A defect pair of vanadium incorporated on the Si sublattice and P incorporated on the Si sublattice in 4H-SiC (4H polytype, charge 0, spin 1, on the quasi-cubic site of Si and the quasi-cubic site of Si, about C1 symmetry, nucleus: Si with 4 C at 1.83 to 1.93 Å, 3.08 Å from the atom with the most spin) was studied in r2SCAN on HSE06 geometries (remark: the isotropic part lacks core polarization), where its ²⁹Si Fermi contact term equals -21.2 MHz and its A_dip(²⁹Si) (A∥ = A_iso + 2A_dip) equals -0.76 MHz.

A defect pair of Fe at an interstitial site and a substitutional Au impurity in diamond cubic Si [Fd-3m] (charge 0, spin 3/2, about Cs symmetry, nucleus: Si with 4 Si at 2.34 to 2.41 Å and 1 Fe at 2.40 Å, 2.4 Å from the atom with the most spin, mean of 2 alike) was studied in HSE06 (remark: the isotropic part lacks core polarization), where its ²⁹Si Fermi contact term equals 3.13 MHz and its A_dip(²⁹Si) (A∥ = A_iso + 2A_dip) equals 1.76 MHz.